Calculated properties

thermal atomic layer deposition of copper on the Cu(111) surface using [Cu(iPr-amd)]2 followed by H2O (doses: 10 Pa for 2 s then 100 Pa for 10 s, with 5 s purges, iPr-amd: N,N'-diisopropylacetamidinate) was studied in a mean-field microkinetic model on optB88-vdW//rev-vdW-DF2 (worse than guessing on published processes) (remark: this model missed its lab check; the precursor already loosens a ligand as it lands; the model has no sink for the precursor's carbon, so any that stays limits growth; unlimited, CVD-like growth from an endless supply of gas, with solid C favoured), where its net per-cycle Cu growth at 400 °C equals 55000 atoms/nm².